Calculated properties

- amorphous Ta54Ti36N10, melt-quenched: r2SCAN on PBEsol geometries (remark: a learned potential made the glass) approximate fraction of the projected DOS at the Fermi energy on Ta atoms 57 %, approximate fraction of the projected DOS at the Fermi energy on Ti atoms 42 %, approximate fraction of the projected DOS at the Fermi energy on N atoms 0.0 %
- molybdenum disilicide (I4/mmm), anti-site disordering, long-range order parameter S = 0.90 (S = 1 fully ordered, S = 0 fully random), ferromagnetic starting moments: PBEsol (remark: relaxed without spin) approximate relative contribution of molybdenum to the PDOS at E_F 78 %, approximate relative contribution of silicon to the PDOS at E_F 22 %
- amorphous Ti48W12N40, melt-quenched: r2SCAN on PBEsol geometries (remark: a learned potential made the glass) approximate fraction of the projected DOS at the Fermi energy on Ti atoms 75 %, approximate fraction of the projected DOS at the Fermi energy on W atoms 19 %, approximate fraction of the projected DOS at the Fermi energy on N atoms 6 %
- amorphous phase of Ta₇₂Si₁₈N₁₀, structure obtained by quenching the liquid: r2SCAN on PBEsol geometries (remark: a learned potential made the glass) approximate fraction of the projected DOS at the Fermi energy on Ta atoms 97 %, approximate fraction of the projected DOS at the Fermi energy on Si atoms 2 %, approximate fraction of the projected DOS at the Fermi energy on N atoms 1 %
- amorphous Ti54N36O10, melt-quenched: r2SCAN on PBEsol geometries (remark: one sample is partly crystalline; a learned potential made the glass) approximate fraction of the projected DOS at the Fermi energy on Ti atoms 93 %, approximate fraction of the projected DOS at the Fermi energy on N atoms 5 %, approximate fraction of the projected DOS at the Fermi energy on O atoms 2 %
- amorphous phase of Ti₄₅Si₃₀C₂₅, structure obtained by quenching the liquid: r2SCAN on PBEsol geometries (remark: some light atoms bonded to each other; a learned potential made the glass) approximate fraction of the projected DOS at the Fermi energy on Ti atoms 89 %, approximate fraction of the projected DOS at the Fermi energy on Si atoms 6 %, approximate fraction of the projected DOS at the Fermi energy on C atoms 5 %
- titanium disilicide (Fddd), randomly distributed Al_Si substitutional defects, defect-to-lattice-site ratio 6.2:100, corresponding to 9% of the silicon positions: r2SCAN on PBEsol geometries approximate relative contribution of titanium to the PDOS at E_F 83 %, approximate relative contribution of silicon to the PDOS at E_F 15 %, approximate relative contribution of aluminum to the PDOS at E_F 2 %
- amorphous phase of Mo₄₈Si₁₂N₄₀, structure obtained by quenching the liquid: r2SCAN on PBEsol geometries (remark: a learned potential made the glass) approximate fraction of the projected DOS at the Fermi energy on Mo atoms 90 %, approximate fraction of the projected DOS at the Fermi energy on Si atoms 2 %, approximate fraction of the projected DOS at the Fermi energy on N atoms 8 %